formula & space group & case & functional & remark & result & lab value \\
\hline
MgSnP2 & Pna2_1 & - & r²SCAN & - & compression modulus 62 GPa & - \\
Ni6As7 & P-6m2 & - & r²SCAN & - & compression modulus 135 GPa & - \\
LiAlTe2 & I-42d & (101) surface, against: water & band alignment in G0W0 (on r2SCAN's bands) & from the mean of two faces 0.9 eV apart; about 0.3 eV more on a face of like energy & IP (G0W0) 6.60 eV; G0W0 electron affinity 2.86 eV; G0W0 driving force for oxygen evolution at pH 7 1.35 eV & - \\
Hf4Pt4InSn3 & P-43m & neutral missing Sn atom (VSn), Sn-rich limit & r²SCAN & - & defect formation energy 3.73 eV & - \\
TlBa2AgTe3 & Cmce & - & r2SCAN+rVV10 & - & shear modulus μ 13.7 GPa; Young's modulus E 36 GPa & - \\
TiW2Au & P4_2/mmc & (001) surface & r²SCAN & - & molecular H2O adsorption energy (DFT, r2SCAN) -1.09 eV & - \\
CsPt2Cd3 & P6/mmm & - & r²SCAN & - & compression modulus 62 GPa & - \\
La2Ir & R-3m & - & r²SCAN & - & net magnetic moment μ 0.14 μB/atom & - \\
spinel Zr3N4 & - & - & r2SCAN, of the electrons alone, at long wavelengths & - & refractive index 2.988; birefringence 0.000 & Zr3N4 (phase not stated): refractive index 3.2 \\
CsCa2W2ReO12 & C2/c & - & r²SCAN & - & theoretical density 5.85 g/cm^3; decomposition energy ΔEd (compound minus competing phases) 43 meV/atom; cohesive energy of the solid 6.03 eV/atom & - \\
1T-NiTe2 & - & - & r²SCAN & - & shear modulus μ 20 GPa; Young's modulus E 52 GPa & - \\
La7Al4Ge6 & Cmmm & (010) surface & r²SCAN & - & surface energy per unit area 0.66 J m⁻² & - \\
Pd9Ge2Te6 & Cm & - & r²SCAN & - & theoretical density 8.43 g/cm^3; cohesive energy of the solid 3.79 eV/atom; density of states at the Fermi level 0.376 per eV per atom & - \\
MgSc2Zr2N5 & I4/mmm & (001) surface & GGA-PBEsol & - & WF 2.53 eV & - \\
MoSi2-type FeAl2 & - & - & r²SCAN & - & net magnetic moment μ 0.00 μB/atom & - \\
MoTe2 & P2_1/m & - & r2SCAN+D4 & - & net magnetic moment μ 0.00 μB/atom & - \\
Zn4GeS6 & Cc & (010) surface & r²SCAN & - & surface energy per unit area 0.44 J m⁻² & - \\
Zr3Pd3CdAs2 & Imm2 & - & HSE06 & - & calculated energy gap 0.26 eV & - \\
ordered Ge0.125Si0.875C & P6_3mc & (20-21) surface & r²SCAN & may be polar & surface energy per unit area 3.27 J m⁻² & - \\
Cu2HgGeTe2Se2 & C2 & (11-1) surface & r2SCAN+rVV10 & - & surface energy per unit area 0.51 J m⁻² & - \\
Y3SnN & P6_3/mmc & (30-31) surface & r²SCAN & - & surface energy per unit area 0.99 J m⁻² & - \\
monoclinic PbTeO3 & - & - & r²SCAN & - & theoretical density 6.99 g/cm^3; decomposition energy ΔEd (compound minus competing phases) 9 meV/atom; cohesive energy of the solid 3.93 eV/atom & PbTeO3 (cubic): density 7.39 g/cm³ (directly measured density) \\
SrUO4 & Cmmm & interstitial He atom (He_i) & r²SCAN & - & He–host binding energy for a single guest atom -0.62 eV; volume change on inserting one He atom -1.2 Å³; ΔM_tot of the cell on adding one He atom 0.00 Bohr magnetons & - \\
ordered Ba1.5Sr0.5C3 & P-1 & N incorporated on the C sublattice (NC) & derived from HSE06, and from a hydrogen-like model (on r2SCAN+rVV10's band mass), and from the study of a defect (r2SCAN+rVV10, against HSE06's band edges) & - & defect formation energy of the ionised donor at the conduction band edge 0.30 eV & - \\
Gd3Sc2Al3O12 & Ia-3d & - & HSE06 & - & calculated minimum direct band gap 5.92 eV & - \\
LiBa3SbO6 & R-3c & (01-12) surface & r²SCAN & - & VBM depth below vacuum 3.40 eV & - \\
Na2MoO4 & Pnma & - & r²SCAN & - & compression modulus 35 GPa & - \\
CuAl5Te8 & C2 & - & r2SCAN+rVV10 & - & net magnetic moment μ 0.00 μB/atom & - \\
RbKSc18Zr8O4 & Pmm2 & - & r²SCAN & with most of the surface rearranged & Wulff area fraction of the main facet family 92 %; equilibrium crystal shape (ECS) flatness 20.03; elongation of the Wulff polyhedron 1.05; sphericity of the Wulff shape 0.29 & - \\
Fe2Ga(AsO4)3 & C2 & - & HSE06 & - & calculated minimum direct band gap 4.56 eV; theoretical density 3.66 g/cm^3; decomposition energy ΔEd (compound minus competing phases) 4 meV/atom & - \\
Sc9Mg3O2 & P-3m1 & - & r²SCAN & - & shear modulus μ 50 GPa; Young's modulus E 122 GPa & - \\
Ag2ScAlSi4O12 & C2 & - & HSE06 & - & calculated minimum direct band gap 4.74 eV; calculated Eg^SOC 4.65 eV; theoretical density 4.42 g/cm^3; decomposition energy ΔEd (compound minus competing phases) 43 meV/atom & - \\